DFT results

With PBE0-D3(BJ), we obtain for the gas-phase reaction AlH3(NEtMe2) + H2O → AlH2(OH)(NEtMe2) + H2 a magnitude of the transition state's imaginary frequency of 1085 cm-1, a O-H distance in the transition state (breaking bond) of 1.249 Å, a Al-H distance in the transition state (breaking bond) of 1.882 Å, a H-H distance in the transition state (forming bond) of 1.008 Å and a Al-O distance in the transition state (forming bond) of 1.914 Å.

With r²SCAN+rVV10//rev-vdW-DF2, we obtain for the reaction SiFI2* → SiFI* + I* on Si-terminated TaSi2(10-12) (remark: not checked against measurements; the surface itself rearranges) a reaction energy (each species adsorbed separately) of -0.42 eV.